Task: estimate the MACE-MPA-0 (machine-learned potential) result for the point defect Cd_Mg (site 2 of 3) in monoclinic Y2Mg9Sr (C2/m, monoclinic) (on 1 of 27 sublattice sites).
Answer: substitution energy E_sub -0.44 eV